According to r2SCAN meta-GGA, neutral H at an interstitial site in cubic CuIn4AlO8 (F-43m) (cell size N_atoms = 28) has a displacement d_max of the most displaced host atom of 0.704 Å.
At the r2SCAN meta-GGA level, a neutral native Zn interstitial in monoclinic Ra2ZnBi2 (C2/c) (cell size N_atoms = 30) shows a displacement d_max of the most displaced host atom of 0.147 Å.
At the r2SCAN meta-GGA level, a neutral native Sb interstitial in tetragonal Ca2MgPd3Sb4 (P-4m2) (cell size N_atoms = 30) shows a displacement d_max of the most displaced host atom of 1.413 Å.
At the GGA-PBEsol level, neutral O at an interstitial site in trigonal Co7Ge2Si2 (P3m1) (cell size N_atoms = 33) shows a displacement d_max of the most displaced host atom of 0.581 Å.
According to r2SCAN meta-GGA, neutral O at an interstitial site in trigonal Hf5Si4 (P-31m) (cell size N_atoms = 54) has a displacement d_max of the most displaced host atom of 0.359 Å.
At the r2SCAN meta-GGA level, neutral B at an interstitial site in tetragonal Ti3NbRu4 (P4/mmm) (cell size N_atoms = 32) shows a displacement d_max of the most displaced host atom of 0.331 Å.
According to r2SCAN meta-GGA, neutral H at an interstitial site in trigonal ZnNbF6 (P312) (cell size N_atoms = 24) has a displacement d_max of the most displaced host atom of 0.733 Å.
According to GGA-PBEsol, a neutral native Sn interstitial in rhombohedral AuIn2Sn2Sb (R-3m) (cell size N_atoms = 24) (remark: doubtful: the cell, or its vacuum, may be too small for this result) has a displacement d_max of the most displaced host atom of 2.957 Å.
According to r2SCAN meta-GGA, a neutral native Sn interstitial in monoclinic HfSnS2Se2 (C2) (cell size N_atoms = 24) has a displacement d_max of the most displaced host atom of 0.207 Å.
According to r2SCAN meta-GGA, a neutral O interstitial in Ti5Si3N (P63/mcm) (36-atom cell) has a displacement d_max of the most displaced host atom of 0.482 Å.
At the r2SCAN meta-GGA level, a neutral S vacancy (site 6 of 7) in Be3CdZn3S7 (R3m) (42-atom cell) shows a displacement d_max of the most displaced host atom of 0.498 Å.
According to r2SCAN meta-GGA, neutral Cu at an interstitial site in trigonal AuAgF6 (P312) (cell size N_atoms = 24) has a displacement d_max of the most displaced host atom of 1.384 Å.